Formula & Space group & Case & Method & Remark & Engineering shear strain γ at the ideal shear strength [%] \\
\hline
Mo3Si & Pm-3n & Cr3Si-type structure, in shear on (011) along [100], other stresses relaxed & RPBE & not checked against measurements; in r2SCAN an instability sets in before the peak & 28 \\
TiO$_2$ & P4$_2$/mnm, tetragonal & rutile structure, shear on the (001) plane in the [010] direction, remaining stresses relaxed to zero & PBEsol & not checked against measurements; in r2SCAN an instability sets in before the peak & 30.8 \\
CuAl2 & I4/mcm & C16 structure, in shear on (110) along [1-11], other stresses relaxed & PBEsol & not checked against measurements & 18.8 \\
MgAl2O4 & Fd-3m & spinel structure, in shear on (111) along [11-2], other stresses relaxed & r2SCAN & not checked against measurements; in r2SCAN an instability sets in before the peak & 49 \\
CdS & F-43m, cubic & pure shear stress on the (111) plane in the [11-2] direction & PBEsol & not checked against measurements; another distortion may set in much earlier & 42 \\
Ni$_2$Si & Pnma, orthorhombic & Co$_2$Si-type cell with c > a > b, [001] shear loading on (010), otherwise stress-free & PBEsol & not checked against measurements & 19.8 \\
Cu$_3$Sn & Pmmn, orthorhombic & D0a, b < c < a, (010)[100] shear, other stress components relaxed & RPBE & not checked against measurements & 17.5 \\
Si$_3$N$_4$ & P31c, trigonal & α-Si$_3$N$_4$-type, (11-20)[0001] shear, other stresses relaxed & r2SCAN & not checked against measurements; the indices depend on the axes' setting, which may be turned 180° about c from the usual one & 28 \\